Calculated properties

When gaseous SnHCl3⁺ (doublet, cation of: trichlorohydridotin) is calculated with ωB97X-D3(BJ), the Sn–H distance is 1.670 Å, the shortest distance from the central tin atom to a ligand chlorine atom is 2.228 Å, the max. central atom-ligand distance d(Sn-Cl) is 2.368 Å, the narrowest Cl–Sn–Cl angle is 68 degrees, the max. bond angle Cl-Sn-Cl is 110 degrees and the smallest Cl–Sn–H bond angle is 115 degrees. We ran B3LYP-D4/C-PCM on the Si–N bond-breaking reaction between HF2⁻ and a cluster mimicking silicon nitride (Si(NH2)(OH)2-NHSiH3) under aqueous conditions (3 additional explicit water molecules, 1 M etchant, associative mechanism) (remark: this method missed its lab check; probably overstates the barrier, as another protonated group would leave first; ωB97M-V's Si-N barriers are far below those from measured etch rates) and found that its Gibbs free energy at 25 °C of the upper point relative to the lower point (points taken from the ωB97M-V barrier) is 54.9 kJ/mol. We ran PBE0-D3(BJ)//ωB97X-D3(BJ) on the gas-phase dissociative electron attachment e⁻ + Sn(OMe)2 → Sn(OMe) + OCH3⁻ (remark: not checked against measurements) and found that its 0 K thermochemical threshold energy is 1.96 eV. We ran HSE06//r2SCAN+rVV10 on fluorinated monoclinic HfO2(001), with 7.6 bridging F per nm² (cell area 1.05 nm²) and found that its highest occupied energy level of the slab with respect to vacuum is -8.86 eV and its conduction band minimum of the slab relative to vacuum is -2.90 eV. We ran HSE06 on r2SCAN geometries on a Zn atom (bonded to 4 O; to 5 O without the defect; 2.10 Å from the defect) at an O vacancy (charge 0; the missing O was bonded to 2 In and 2 Zn; nearest metals In at 2.0 Å, Zn at 2.0 Å, Zn at 2.1 Å, In at 2.4 Å and Zn at 3.4 Å) in amorphous ternary oxide containing indium and zinc in a mole ratio of 1 to 2 (remark: such values missed their lab check; a learned potential made the glass; it may ionize in a larger cell) and found that its ⁶⁷Zn quadrupolar coupling constant C_Q is 28.5 MHz. When the reaction O-H* + O-AlMe2* → (O)2AlMe* + CH4 (later ligand exchange; following O-H* + AlMe3 → O-AlMe2* + CH4; the grafted Al is bonded to one O and one OH of the surface) on amorphous SiO2 with a surface OH concentration of 4.1 per nm² (surface supercell of 1.45 nm²) is calculated with RPBE//r2SCAN+rVV10 (remark: not checked against measurements; one patch of a glass that a learned potential made), the reaction energy to the separated products is -1.00 eV, the reaction energy, final state = products on the surface before desorption is -0.89 eV and the energy of desorption of the gaseous product is -0.11 eV. We ran scalar-relativistic CCSD(T) on an isolated pair of neutral Li and Ti atoms (lowest electronic state found, relative to the separate atoms) (remark: not checked against measurements) and found that its pair interaction energy at an interatomic distance of 0.07 Å is 8450.6 eV, its pair interaction energy at an interatomic distance of 0.1 Å is 5011.2 eV, its pair interaction energy at an interatomic distance of 0.125 Å is 3538.7 eV, its pair interaction energy at an interatomic distance of 0.15 Å is 2631.1 eV, its pair interaction energy at an interatomic distance of 0.2 Å is 1596.1 eV and its pair interaction energy at an interatomic distance of 0.25 Å is 1030.6 eV. When an In atom (bonded to 5 O; 3.46 Å from the defect) at interstitial H (charge -1; as H on metal; nearest metals Zn at 1.7 Å, Zn at 1.8 Å, In at 2.1 Å, In at 3.1 Å and In at 3.3 Å) in In-Ga-Zn oxide (amorphous, 2:1:1 metal atomic ratio) is calculated with HSE06 on r2SCAN geometries (remark: such values missed their lab check, which had only other elements; a learned potential made the glass; usually not the lowest form at this charge), the ¹¹⁵In quadrupole coupling C_Q (eQV_zz/h) is -157 MHz. When *CH3CH2CHC → *CH3CHCHC + *H over Ru(10-15) is calculated with RPBE//rev-vdW-DF2, the activation energy (Ea) relative to the adsorbed reactant state is 0.28 eV. When P_i migration in wurtzite aluminum nitride (path: the lowest for long-range travel, charge -1) is calculated with DFT (r2SCAN) (remark: not checked against measurements), the energy barrier to migration with the cell volume changed hydrostatically by -1.5% is 1.460 eV, the energy barrier to migration with the cell volume changed hydrostatically by +1.5% is 1.439 eV, the activation energy for migration under -2% biaxial strain in the (001) plane is 1.561 eV, the activation energy for migration under +2% biaxial strain in the (001) plane is 1.301 eV, the migration energy at -1% strain under uniaxial stress along [100], most favorable orientation is 1.375 eV and the migration energy at +1% strain under uniaxial stress along [100], most favorable orientation is 1.389 eV. When the gas-phase dissociative electron attachment e⁻ + GeCl3(SMe) → GeCl3⁻ + SMe is calculated with r2SCAN-D4//ωB97X-D3(BJ) (remark: not checked against measurements), the 0 K thermochemical threshold energy is -0.84 eV. When a free-standing 1.25 nm thick (001) film of titanium monosilicide (Pnma) (atomic layers: 20, termination: Si/Ti on both faces, cut 1.13 Å above the next Si/Ti layer, temperature: 300 K, transport direction: [010]) is calculated with PBEsol on rescaled r2SCAN geometries (remark: not checked against measurements), the ballistic conductance per unit width at E − EF = -0.2 eV is 6.55 G₀/nm, the ballistic conductance per unit width at E − EF = -0.1 eV is 5.93 G₀/nm, the ballistic conductance per unit width at E − EF = +0.1 eV is 5.09 G₀/nm and the ballistic conductance per unit width at E − EF = +0.2 eV is 4.97 G₀/nm. When the Si(OH)2O(SiH2O) ring + HF2⁻ reaction (aqueous, Si-O cleavage at Si(OH)2-O, strained SiO2 cluster model) (3 additional explicit water molecules, 1 M etchant, associative mechanism) is calculated with DLPNO-CCSD(T)/CBS//B3LYP-D4 plus ωB97M-V/SMD solvation (remark: this method missed its lab check), the Gibbs free energy of the reactant complex relative to the separated reactants at 25 °C is 11.8 kJ/mol, the ΔG at 25 °C from the separated reactants to the first transition state (Si–F bond formation with hydrogen transfer) is 26.3 kJ/mol, the free energy ΔG of the reaction intermediate referenced to infinitely separated reactants (adduct, 25 °C) is -35.9 kJ/mol, the ΔG(TS2, Si–O cleavage + H transfer) vs. separated reactants at 25 °C is -34.2 kJ/mol and the ΔG of the product complex vs. separated reactants (25 °C) is -101.7 kJ/mol. We ran HSE06 (relaxed in HSE06) on hydrogen interstitial (H_i) in a-In-Ga-Zn-O with In:Ga:Zn = 2:2:1 (EF at CBM, ½H2 as reference state, 168-atom structure no. 1) (remark: a learned potential made the glass; not checked against measurements) and found that its formation energy of the energetically most favourable site, charge +1 is -0.92 eV and its minimum E_form over sites (q = -1, non-hydride structures omitted at q = -1) is 0.81 eV. When substitutional Nb on the W site in tungsten trioxide (P2_1/c) is calculated with DD-RSH-CAM (remark: this charge state isn't settled), the closest niobium–oxygen distance, charge state +3 is 1.77 Å, the Nb dopant offset from the lattice site at q = +3 is 0.86 Å, the closest niobium–oxygen distance, charge state +2 is 1.79 Å, the Nb dopant offset from the lattice site at q = +2 is 0.50 Å, the closest niobium–oxygen distance, charge state -1 is 1.77 Å and the Nb dopant offset from the lattice site at q = -1 is 0.05 Å. We ran DD-PBE0 on HSE06 geometries on antisite N on the Si sublattice in beta-silicon nitride (charge +2, spin 1/2, about Cs symmetry, nucleus: Si with 4 N at 1.73 to 1.76 Å, 3.34 Å from the atom with the most spin, mean of 2 alike) (remark: the isotropic part lacks core polarization) and found that its Fermi-contact hyperfine coupling a for silicon-29 is 2.36 MHz and its anisotropic ²⁹Si hyperfine constant b (A∥ = a + 2b) is -0.51 MHz. When the reactant complex of the gas-phase abstraction PtCl2(CO)2 + CH3 → PtCl(CO)2 + CH3Cl (doublet) is calculated with PW6B95-D3(BJ)//ωB97X-D3(BJ) (remark: not checked against measurements; strong spin-orbit coupling is left out), the ΔH_298 with respect to the isolated reactants is -19.7 kJ/mol. When the W-doped Σ19 (116)[1-10] symmetric tilt grain boundary of bcc Mo (substitutional at Mo site, 1.63 solute atoms/nm²) is calculated with LAK + Landauer transport (remark: the same calculation in r2SCAN missed its lab check on pure metals' clean boundaries; the solute hardly binds there; the solute's site lies off the boundary plane; may not be converged), the increase in resistance-area product over the clean boundary is 0.016 fΩ m², the areal resistance is 0.913 fΩ m², the mean electron reflection probability is 52.1 % and the G/A (Landauer) is 0.5705 ×10¹⁵ S/m². We ran DFT (r2SCAN) on an O atom (bonded to 1 In, 1 Ga and 1 Zn; 3.68 Å from the defect) at an O vacancy (charge 0; the missing O was bonded to 1 In, 1 Ga and 1 Zn; nearest metals Zn at 1.4 Å, Ga at 1.7 Å, In at 1.9 Å, Zn at 2.8 Å and Zn at 3.4 Å) in amorphous InGaZnO4 of low density (5.53 g/cm³) (remark: not checked against measurements; a learned potential made the glass; with the core hole its sign may differ) and found that its initial-state oxygen 1s core-electron binding energy minus its mean value in the film without defects is -0.25 eV and its initial-state O 1s core-level binding energy shift relative to the same atom in the defect-free structure is -0.06 eV. When the solute W on the (111) surface of copper (Fm-3m) (substitutional W on an edge Cu site of the {100}-microfaceted (A) step of unreconstructed (557), terrace width 12.4 Å, W spacing 7.6 Å along the step) is calculated with DFT-PBEsol, the μ(W) is 0.8 Bohr magnetons. We ran TASK on Ta3Be2 (P4/mbm) (remark: not checked against measurements) and found that its resistivity–mean free path product for transport along a, constant-λ approximation is 12.0 ×10⁻¹⁶ Ω m², its (ρ₀λ)_c, constant mean free path is 6.75 ×10⁻¹⁶ Ω m² and its product of bulk resistivity and electron mean free path, averaged over current directions, with constant mean free path is 9.52 ×10⁻¹⁶ Ω m². When an isolated Pd⁰–Re⁰ atom pair (lowest-energy state found, with respect to the isolated atoms) is calculated with scalar-relativistic r2SCAN (remark: not checked against measurements), the pair interaction energy at an interatomic distance of 0.9 Å is 401.8 eV and the pair interaction energy at an interatomic distance of 1 Å is 242.0 eV. We ran rev-vdW-DF2 on the surface dissociation step Ti(NH3)F3* + * → Ti(NH2)F3* + H* on N/Ti-terminated TiN(100) (remark: this method missed its lab check) and found that its activation energy (Ea) relative to the adsorbed reactant state is 0.51 eV. When Zr on Al's site at the intrinsic stacking fault on (111) in Al (Fm-3m) is calculated with r2SCAN (VASP), the Q_Bader(Zr), site nearest the fault plane is 0.8 e, the distance from Zr on the site closest to the fault plane to its nearest Al neighbor is 2.850 Å, the off-site shift Δr(Zr) at the site closest to the fault is 0.10 Å, the Q_Bader(Zr), far from the fault is 0.8 e, the shortest Zr–Al bond length far from the fault is 2.866 Å and the off-center displacement of Zr far from the fault is 0.00 Å.